{"compound": "In3Mg (111)", "space_group": "Pm-3m", "method": "r2SCAN+rVV10", "work function [eV]": 3.93}